DFT results

Crystal	Space group	Functional	Result
Mn4Be3Ge3O12Se	#218	r2SCAN+U	dE_g/dP 14.0 meV/GPa; calculated dE_g/d ln V -1.56 eV; calculated volume deformation potential of the minimum direct band gap -1.60 eV; d ln μ/d ln V of the magnetic moment μ 0.07; bulk modulus under hydrostatic loading 111 GPa
KSb2O8P	#15	r²SCAN	dE_g/dP 86.5 meV/GPa; calculated dE_g/d ln V -6.95 eV; calculated volume deformation potential of the minimum direct band gap -7.51 eV; bulk modulus under hydrostatic loading 80.3 GPa
ScCuOS	#166	r²SCAN	dE_g/dP 18.0 meV/GPa; calculated dE_g/d ln V -2.41 eV; calculated volume deformation potential of the minimum direct band gap -2.20 eV; bulk modulus under hydrostatic loading 133 GPa
BeCd3Se4	#215	r2SCAN+rVV10	dE_g/dP 54.0 meV/GPa; calculated dE_g/d ln V -3.22 eV; calculated volume deformation potential of the minimum direct band gap -3.22 eV; bulk modulus under hydrostatic loading 59.6 GPa
Lu2CI2	#164	r2SCAN+rVV10	dE_g/dP -66.1 meV/GPa; calculated dE_g/d ln V 2.33 eV; calculated volume deformation potential of the minimum direct band gap 1.04 eV; bulk modulus under hydrostatic loading 35.3 GPa
Li3Ni2SbO6	C2/m	r2SCAN+U	dE_g/dP 28.5 meV/GPa; calculated dE_g/d ln V -3.38 eV; calculated volume deformation potential of the minimum direct band gap -3.48 eV; d ln μ/d ln V of the magnetic moment μ 0.00; bulk modulus under hydrostatic loading 119 GPa
FeSrN3	#63	r²SCAN	dE_g/dP -26.5 meV/GPa; calculated dE_g/d ln V 2.26 eV; calculated volume deformation potential of the minimum direct band gap 0.71 eV; d ln μ/d ln V of the magnetic moment μ 1.20; bulk modulus under hydrostatic loading 85.3 GPa
Bi2LaO4F	#123	r²SCAN	dE_g/dP -22.9 meV/GPa; calculated dE_g/d ln V 1.89 eV; calculated volume deformation potential of the minimum direct band gap 0.75 eV; bulk modulus under hydrostatic loading 82.5 GPa
Na14Cd2O9	P-3	r²SCAN	dE_g/dP 46.9 meV/GPa; calculated dE_g/d ln V -2.62 eV; calculated volume deformation potential of the minimum direct band gap -2.62 eV; bulk modulus under hydrostatic loading 55.9 GPa
C24H20Mn3N10O10	#2	r2SCAN+rVV10	dE_g/dP -97.1 meV/GPa; calculated dE_g/d ln V 1.73 eV; calculated volume deformation potential of the minimum direct band gap 2.37 eV; d ln μ/d ln V of the magnetic moment μ -0.03; bulk modulus under hydrostatic loading 17.9 GPa
Cu2Se3O6	#2	r2SCAN+rVV10	dE_g/dP -64.6 meV/GPa; calculated dE_g/d ln V 1.60 eV; calculated volume deformation potential of the minimum direct band gap 1.42 eV; d ln μ/d ln V of the magnetic moment μ -0.01; bulk modulus under hydrostatic loading 24.8 GPa
YMoB4	Pbam	r²SCAN	dE_g/dP -4.2 meV/GPa; calculated dE_g/d ln V 0.93 eV; calculated volume deformation potential of the minimum direct band gap 0.64 eV; bulk modulus under hydrostatic loading 220 GPa
PdSb2O6	#136	r²SCAN	dE_g/dP 8.8 meV/GPa; calculated dE_g/d ln V -1.71 eV; calculated volume deformation potential of the minimum direct band gap -1.16 eV; d ln μ/d ln V of the magnetic moment μ -0.06; bulk modulus under hydrostatic loading 194 GPa
CePdSb	P63/mmc	r²SCAN	dE_g/dP -19.2 meV/GPa; calculated dE_g/d ln V 1.49 eV; calculated volume deformation potential of the minimum direct band gap 1.52 eV; d ln μ/d ln V of the magnetic moment μ 0.17; bulk modulus under hydrostatic loading 77.6 GPa
SnZrKF7	#53	r²SCAN	dE_g/dP -97.5 meV/GPa; calculated dE_g/d ln V 4.18 eV; calculated volume deformation potential of the minimum direct band gap 4.07 eV; bulk modulus under hydrostatic loading 42.9 GPa
Ba2AgCuS2F2	P-4m2	r²SCAN	dE_g/dP 62.6 meV/GPa; calculated dE_g/d ln V -3.85 eV; calculated volume deformation potential of the minimum direct band gap -3.85 eV; bulk modulus under hydrostatic loading 61.5 GPa